Compound & System & Theory & Remark & Result \\
\hline
amorphous HfO2 surface with 6.7 nm⁻² OH, modified by OH→Cl replacement at 1.7 nm⁻² & recoil ejection of Cl from the surface, one trajectory with 6.859 eV imparted along the outward normal to Cl lying 2.32 Å below the uppermost atom and held to the surface by 2 Cl-Hf bonds, 1.19 nm² surface cell at 0 K & r2SCAN molecular dynamics & a learned potential made the glass & magnetization integrated over the atomic spheres of the Cl at 8.74 fs 0.00 μB; magnetization integrated over the atomic spheres of the Cl at 17.74 fs 0.00 μB; magnetization integrated over the atomic spheres of the Cl at 26.74 fs 0.00 μB; magnetization integrated over the atomic spheres of the Cl at 37.24 fs 0.00 μB; magnetization integrated over the atomic spheres of the Cl at 47.74 fs 0.00 μB; magnetization integrated over the atomic spheres of the Cl at 59.74 fs 0.00 μB \\
individual Ta adatom on Rh(111) at +1.5% (tensile) in-plane biaxial strain & - & DFT (PBEsol) & not checked against measurements & lowest hopping diffusion barrier 0.417 eV \\